Calculated properties

| Formula | Space group | System | Theory | Remark | Result |
|---|---|---|---|---|---|
| B27 titanium monosilicide | - | +0.5% biaxial strain in the (001) plane | GGA-PBEsol | - | λ 0.115; electron mean free path at room temperature 15.64 nm |
| ordered W0.8Mo0.2 | C2/m | - | r²SCAN | - | λ 0.283; electron mean free path at room temperature 17.21 nm |
| TaGe2 (tantalum digermanide) | Fddd | - | r²SCAN | - | λ 0.501; electron mean free path at room temperature 5.715 nm |
| WPtRh | I4mm | - | r²SCAN | doubtful | λ 0.489 |